Calculated properties

Crystal, Space group, Theory, Remark, Single-crystal elastic constant C11 [GPa], Single-crystal elastic constant C12 [GPa], Single-crystal elastic constant C13 [GPa], Single-crystal elastic constant C33 [GPa], Single-crystal elastic constant C44 [GPa]
zinc tin nitride (ZnSnN₂), R3̄m, PET-OMat-S (machine-learned potential), doubtful: the cell is unstable against strain in DFT, 318.5, 106.1, 65.43, 296.0, -7.90